Calculated properties

* monoclinic AlGaNi2Sn (P2/c, #13), 2 + 2 superlattice: PET-OMat-S (machine-learned potential) E_form -0.4 eV/atom
* Rh2CoAl3 (Cmmm): PBEsol+DMFT largest lasting magnetic moment of any d shell in the paramagnetic regime 0.218 μB, maximum instantaneous local moment of a d shell 1.353 μB, quasiparticle mass renormalisation 1.285
* orthorhombic AsBaCu (Cmcm, #63): PET-MAD-S 1.6 (machine-learned potential) isotropic shear modulus μ (Hill approximation) 20.22 GPa, Hill Young's modulus E_H 52.35 GPa, Poisson's ratio (Voigt–Reuss–Hill average) 0.295, polycrystalline longitudinal sound velocity 3.645 km s⁻¹, shear sound speed (polycrystalline) 1.966 km s⁻¹, Debye temperature from elastic constants 212.2 K
* Be8CoIrAl2 (P-4m2), 1 + 1 superlattice: DFT-PBEsol m_h* (harmonic average over directions) 0.319 m_0, isotropic shear modulus μ (Hill approximation) 168.8 GPa, Hill Young's modulus E_H 382.6 GPa, 50th-percentile optical transition energy 2.811 eV, Poisson's ratio (Voigt–Reuss–Hill average) 0.133, polycrystalline longitudinal sound velocity 8.318 km s⁻¹
* SnPbBi2O4Cl2 (Amm2): DFT-r2SCAN (remark: doubtful) m_h* (harmonic average over directions) 1.786 m_0
* monoclinic Ir2PdPt2V (Cm, #8), 2 + 2 superlattice: DFT-HSE06 calculated E_g 0.0 eV
* tetragonal BiTaZr2 (P4/mmm, #123): RPA@r2SCAN E_form -0.2 eV/atom
* tetragonal HfIr (P4/mmm, #123): TPSS density of states within about 0.4 eV of the Fermi energy 0.726 states/eV per atom
* BaSrIr2 (Pmc21): DFT-r2SCAN E_form -0.3 eV/atom
* trigonal Ba2CsKSb2 (P-3m1, #164), 1 + 1 superlattice: TPSS E_form -0.8 eV/atom
* TiCo3 (I4/mmm): DFT (LDA) net spin moment 0.1 Bohr magnetons per atom
* tetragonal Fr2H2Pt (I4/mmm, #139): DFT-PBEsol volume 26 Å^3/atom